Computed values

In$_2$AlAsSb$_2$ (I$\bar{4}$m2) (+3% equibiaxial strain in (001)) was studied in r²SCAN, where its cell volume per atom equals 31.8 Å^3/atom.
Within r2SCAN+D3(BJ), AsSbOS$_2$ (P4/nmm) is found to have a cell volume per atom of 18.6 Å^3/atom.